Calculations on a missing hafnium atom (VHf) in monoclinic HfO<sub>2</sub> (P2<sub>1</sub>/c) (charge +1, spin 1/2, about C1 symmetry, nucleus: Hf with 7 O at 2.01 to 2.36 Å, 2.1 Å from the atom with the most spin) with r2SCAN on HSE06 geometries (remark: a lower, rearranged state exists; the state is in doubt; the isotropic part lacks core polarization) yield an isotropic hyperfine coupling constant of ¹⁷⁷Hf of -29.4 MHz and a ¹⁷⁷Hf anisotropic hyperfine parameter b (A∥ = a + 2b) of 1.22 MHz.